Calculated properties

- Ag3SeF8 (space group C222), (001) surface, ending in AgF2 over Ag: r2SCAN work function 6.37 eV
- cuprite (red copper oxide), H-H pair (H_{i}–H_{i}): HSE06 (remark: the host may rearrange around H_i–H_i(-2)) metastable transition level above valence band (-1/-2) 1.80 eV, metastable transition level below conduction band (-1/-2) 0.23 eV
- triclinic BiZn2VO6 (space group P-1), Bi on the Zn site, 2i Wyckoff site with reduced coordinates (0.28, 0.91, 0.59): r2SCAN with HSE06 band edges (remark: further charges may be stable) emission width at 300 K (electron capture at charge +2) 0.56 eV
- (1 1 0) orthorhombic Mg3Sn2O7 surface (space group Cmc21), terminated by O over Mg and O and, on the other side, terminated by O over Sn: r2SCAN mean surface energy 1.66 J/m², filled surface states above valence top 0.59 eV, empty surface states below conduction bottom 0.32 eV, mean tensile surface stress averaged over directions 0.2 N/m